Computed values

We ran hybrid DFT (HSE06) on wurtzite GaN containing 8.33 at.% iron relative to total cations (fully relaxed Ga44Fe4N48 supercell, one special quasi-random structure) (remark: not checked against measurements) and found that its k_t² is 1.6 %.
When (Ca, Si)-codoped w-Al0.75Sc0.25N with Ca on 2.08% and Si on 2.08% of cation sites (fully relaxed Al34Sc12SiCaN48 supercell, one special quasi-random structure) is calculated with hybrid DFT (HSE06) (remark: the same calculation in r2SCAN+rVV10 missed its lab check), the k_t² is 15.1 %.
We ran DFT (LDA) on wurtzite AlN with Ge on 18.8% of the cation sites and compensating vacancies on 6.25% of the cation sites (stress-free, one quasi-random Al36Ge9N48 cell) (remark: the same calculation in r2SCAN+rVV10 missed its lab check) and found that its k_t² is 7.8 %.
We ran hybrid DFT (HSE06) on wurtzite GaN with B on 12.5% of the cation sites (stress-free, one quasi-random Ga42B6N48 cell) (remark: not checked against measurements; functionals disagree widely) and found that its k_t² is 0.3 %.
When w-ZnO:Mg with Mg at 25% of cation sites, located in every other (0001) cation plane (relaxed lattice, Zn36Mg12O48 simulation cell) is calculated with DFT (LDA) (remark: not checked against measurements), the k_t² is 10.7 %.
We ran DFT (r2SCAN) on wurtzite GaN containing 50 at.% scandium relative to total cations ((0001) film, -2% biaxial strain, one Ga24Sc24N48 SQS) (remark: not checked against measurements) and found that its k_t² is 9.4 %.
We ran DFT-PBEsol on wurtzite GaN containing 8.33 at.% gadolinium relative to total cations (fully relaxed Ga44Gd4N48 supercell, one special quasi-random structure) (remark: not checked against measurements) and found that its k_t² is 3.0 %.
We ran r2SCAN+rVV10 on wurtzite Al0.67Sc0.33N doped with Si (6.25% of cation sites), charge-compensated by cation vacancies (2.08% of cation sites) (fully relaxed Al28Sc16Si3N48 supercell, one special quasi-random structure) (remark: this method missed its lab check) and found that its k_t² is 19.5 %.
We ran r2SCAN+rVV10 on wurtzite AlN containing 16.7 at.% boron relative to total cations ((0001) film, +1% biaxial strain, one Al40B8N48 SQS) (remark: this method missed its lab check) and found that its k_t² is 6.3 %.
We ran DFT (r2SCAN) on (Ca, Si)-codoped w-AlN with Ca on 16.7% and Si on 16.7% of cation sites ((0001) film, 0% biaxial strain, one Al32Ca8Si8N48 SQS) (remark: the same calculation in r2SCAN+rVV10 missed its lab check) and found that its k_t² is 2.5 %.
When wurtzite AlN containing 25 at.% scandium relative to total cations ((0001) film, -3% biaxial strain, one Al36Sc12N48 SQS) is calculated with r2SCAN+rVV10 (remark: this method missed its lab check), the k_t² is 5.8 %.
We ran DFT (r2SCAN) on (Zn, Hf)-codoped w-GaN with Zn on 25% and Hf on 25% of cation sites (fully relaxed Ga24Zn12Hf12N48 supercell, one special quasi-random structure) (remark: not checked against measurements) and found that its k_t² is 15.5 %.
We ran DFT (r2SCAN) on wurtzite Al0.67Sc0.33N with Ca on 8.33% of the cation sites and Hf on 8.33% of the cation sites (stress-free, one quasi-random Al24Sc16Hf4Ca4N48 cell) (remark: the same calculation in r2SCAN+rVV10 missed its lab check; functionals disagree widely) and found that its k_t² is 30.0 %.
When (Zn, Hf)-codoped w-Al0.67Sc0.33N with Zn on 4.17% and Hf on 4.17% of cation sites (fully relaxed Al28Sc16Hf2Zn2N48 supercell, one special quasi-random structure) is calculated with DFT-PBEsol (remark: the same calculation in r2SCAN+rVV10 missed its lab check), the k_t² is 28.3 %.
When (Mg, Ta)-codoped w-AlN with Mg on 16.7% and Ta on 8.33% of cation sites ((0001) film, 0% biaxial strain, one Al36Mg8Ta4N48 SQS) is calculated with DFT (r2SCAN) (remark: the same calculation in r2SCAN+rVV10 missed its lab check), the k_t² is 10.5 %.
When wurtzite AlN with Sb on 8.33% of the cation sites (stress-free, one quasi-random Al44Sb4N48 cell) is calculated with DFT (r2SCAN) (remark: the same calculation in r2SCAN+rVV10 missed its lab check), the k_t² is 1.4 %.
We ran hybrid DFT (HSE06) on (Mg, W)-codoped w-GaN with Mg on 37.5% and W on 12.5% of cation sites (fully relaxed Ga24Mg18W6N48 supercell, one special quasi-random structure) (remark: not checked against measurements) and found that its k_t² is 8.0 %.
We ran DFT (LDA) on (B, Y)-codoped w-AlN with B on 16.7% and Y on 16.7% of cation sites (fully relaxed Al32B8Y8N48 supercell, one special quasi-random structure) (remark: the same calculation in r2SCAN+rVV10 missed its lab check) and found that its k_t² is 10.7 %.
When wurtzite Zn0.67Mg0.33O doped with Sn (2.08% of cation sites), charge-compensated by cation vacancies (2.08% of cation sites) (fully relaxed Zn30Mg16SnO48 supercell, one special quasi-random structure) is calculated with DFT-PBEsol (remark: not checked against measurements; linear only in small strains; functionals disagree widely), the k_t² is 25.4 %.
When wurtzite GaN with Ca on 16.7% of the cation sites and Si on 16.7% of the cation sites ((0001) film at -2% biaxial strain, one quasi-random Ga32Ca8Si8N48 cell) is calculated with DFT (r2SCAN) (remark: not checked against measurements; functionals disagree widely), the k_t² is 0.1 %.
We ran DFT-PBEsol on (Ca, Hf)-codoped w-AlN with Ca on 16.7% and Hf on 16.7% of cation sites ((0001) film, 0% biaxial strain, one Al32Ca8Hf8N48 SQS) (remark: the same calculation in r2SCAN+rVV10 missed its lab check) and found that its k_t² is 12.5 %.
When wurtzite AlN containing 8.33 at.% erbium relative to total cations (fully relaxed Al44Er4N48 supercell, one special quasi-random structure) is calculated with DFT-PBEsol (remark: the same calculation in r2SCAN+rVV10 missed its lab check), the k_t² is 9.9 %.
We ran DFT (LDA) on wurtzite GaN containing 33.3 at.% lanthanum relative to total cations ((0001) film, +2% biaxial strain, one Ga32La16N48 SQS) (remark: not checked against measurements; functionals disagree widely) and found that its k_t² is 5.6 %.
We ran DFT (LDA) on wurtzite GaN containing 25 at.% scandium relative to total cations ((0001) film, +3% biaxial strain, one Ga36Sc12N48 SQS) (remark: not checked against measurements) and found that its k_t² is 18.6 %.
When (Ca, Zr)-codoped w-AlN with Ca on 16.7% and Zr on 16.7% of cation sites (fully relaxed Al32Ca8Zr8N48 supercell, one special quasi-random structure) is calculated with r2SCAN+rVV10 (remark: this method missed its lab check), the k_t² is 11.0 %.
When wurtzite AlN with B on 8.33% of the cation sites, with the dopants filling adjacent basal planes in turn (stress-free, Al44B4N48 cell) is calculated with hybrid DFT (HSE06) (remark: the same calculation in r2SCAN+rVV10 missed its lab check), the k_t² is 6.8 %.
We ran r2SCAN+rVV10 on (Na, Al)-codoped w-ZnO with Na on 8.33% and Al on 8.33% of cation sites (fully relaxed Zn40Na4Al4O48 supercell, one special quasi-random structure) (remark: not checked against measurements) and found that its k_t² is 10.0 %.
We ran r2SCAN+rVV10 on wurtzite AlN containing 33.3 at.% scandium relative to total cations ((0001) film, -3% biaxial strain, one Al32Sc16N48 SQS) (remark: this method missed its lab check) and found that its k_t² is 7.1 %.
When wurtzite GaN containing 20.8 at.% boron relative to total cations (fully relaxed Ga38B10N48 supercell, one special quasi-random structure) is calculated with r2SCAN+rVV10 (remark: not checked against measurements; functionals disagree widely), the k_t² is 0.0 %.
When (B, La)-codoped w-AlN with B on 4.17% and La on 4.17% of cation sites (fully relaxed Al44B2La2N48 supercell, one special quasi-random structure) is calculated with DFT-PBEsol (remark: the same calculation in r2SCAN+rVV10 missed its lab check), the k_t² is 7.4 %.
When wurtzite ZnO with Li on 25% of the cation sites and In on 25% of the cation sites (stress-free, one quasi-random Zn24Li12In12O48 cell) is calculated with r2SCAN+rVV10 (remark: not checked against measurements), the k_t² is 24.5 %.
When wurtzite Al0.67Sc0.33N with Mg on 8.33% of the cation sites and Si on 8.33% of the cation sites (stress-free, one quasi-random Al24Sc16Si4Mg4N48 cell) is calculated with hybrid DFT (HSE06) (remark: the same calculation in r2SCAN+rVV10 missed its lab check), the k_t² is 23.0 %.